DFT results

Task: estimate the r2SCAN result for Ag5Au (Cmmm).
Answer: resistivity times mean free path along worst axis 10.5 ×10⁻¹⁶ Ω m²

Task: estimate the r2SCAN result for Sc2Co5InB2 (P4/mbm).
Answer: resistivity times mean free path along worst axis 60.0 ×10⁻¹⁶ Ω m² and spin polarisation of current 3 %

Q: What does r2SCAN give for Fe3NiIr4 (I4/mmm)?
A: The resistivity times mean free path along worst axis is 15.6 ×10⁻¹⁶ Ω m².

Q: What does r2SCAN give for La2In3Sn3 (Pmmm)?
A: The resistivity times mean free path along worst axis is 16.2 ×10⁻¹⁶ Ω m².